DFT results

Within HSE06, Hf-site B in monoclinic hafnium oxide in P21/c (q = +3, B displaced from the lattice site on relaxation, similar to a vacancy–interstitial complex) is found to have a boron–oxygen separation for the 4th closest O in the combined coordination environment of B and its unrelaxed site of 1.95 Å, a B–O stretching force constant for the 4th nearest O among the neighbors of B and of its initial site of -3.3 eV/Å², a boron–oxygen separation for the 5th closest O in the combined coordination environment of B and its unrelaxed site of 2.70 Å, a B–O stretching force constant for the 5th nearest O among the neighbors of B and of its initial site of 0.0 eV/Å², a boron–oxygen separation for the 6th closest O in the combined coordination environment of B and its unrelaxed site of 2.81 Å and a B–O stretching force constant for the 6th nearest O among the neighbors of B and of its initial site of -0.4 eV/Å².